We ran DFT-PBEsol on the V_{Sr}^0 defect in SrLa2P (Cm, no. 8) (36-atom cell, from the pure elements) and found that its energy of formation is 1.1 eV.
When a (110) slab of Heusler NbCo2Al (Fm-3m, no. 225) (6.3 Å film) is calculated with DFT-HSE06, the magnetization M is 0.5 μ_B/atom.
When the V_{W}^0 defect (site 1 of 2) in TaNbW2Se8 (P3m1, no. 156) (36-atom cell, from the pure elements) is calculated with rev-vdW-DF2 (remark: doubtful: it includes the strain energy of another functional's geometry), the energy of formation is 4.6 eV.
When a (100) slab of SrMg2In6 (Immm, no. 71) (4.4 Å film) is calculated with MACE-MPA-0 (machine-learned potential), the surface formation energy is 0.5 J/m2.
We ran OFR2 on the Cd_{Sb} defect in Zr10AlSnSb4 (I422, no. 97) (25% Cd) and found that its average DOS within approximately ±0.4 eV of the Fermi level is 0.847 states/eV per atom.
When Zn4SbPN6 (Cm, no. 8) is calculated with DFT-HSE06, the CBM effective mass is 0.25 m₀.
We ran DFT-PBEsol on a (100) film of Ta4Cr (about 7 Å thick ({210} on the underlying cubic axes), with Nb for the outermost Ta) and found that its work function Φ is 3.9 eV.
When the Ga_{Hg} defect in Ag2HgSnSSe3 (Cm, no. 8) (1 in 4) is calculated with DFT-HSE06, the calculated maximum bandgap in the neighbourhood of the Fermi energy is 0.266 eV and the calculated occupied-unoccupied gap is 0.000 eV.
We ran DFT (LDA) on the Sc_{Mo} defect in Mo (Im-3m, no. 229) (1 in 32) (remark: doubtful: it includes the strain energy of another functional's geometry) and found that its ΔE_sub is -0.4 eV.
We ran DFT-r2SCAN on AlBNSb (P3m1, no. 156) and found that its average DOS within approximately ±0.4 eV of the Fermi level is 0.083 states/eV per atom.
When a (100) slab of SrNiAs2 (Cmcm, no. 63) (8.7 Å film) is calculated with DFT-r2SCAN, the surface formation energy is 0.9 J/m2.
When ZrTiWSi2 (Cmmm, no. 65) is calculated with r2SCAN+rVV10, the average DOS within approximately ±0.4 eV of the Fermi level is 0.388 states/eV per atom.
We ran DFT-HSE06 on a (100) slab of YbRu2Ge2 (I4/mmm, no. 139) (8.4 Å film) (remark: doubtful) and found that its average DOS within approximately ±0.2 eV of the Fermi level is 0.261 states/eV per atom.
We ran WC on a (110) film of MgAuIn (about 9 Å thick, with Hg for the outermost Au) and found that its average DOS within approximately ±0.2 eV of the Fermi level is 0.469 states/eV per atom.
We ran rSCAN on a neutral Hf vacancy in HfTaAl4 (F-43m) (48-atom cell, from the pure elements) (remark: doubtful: it includes the strain energy of another functional's geometry) and found that its energy of formation is 2.7 eV.
When the Ni_{B}^0 defect in Ni2B (Fm-3m, no. 225) (24-atom cell) is calculated with DFT-r2SCAN, the mean outward displacement of first-shell atoms from the defect site is 0.145 angstrom and the largest displacement of a host atom is 0.145 angstrom.